Calculated properties

Crystal & Space group & Functional & Energy of formation [eV/atom] \\
\hline
Ni$_{2}$CdSi$_{2}$ & I4/mmm & r2SCAN meta-GGA & -0.14 \\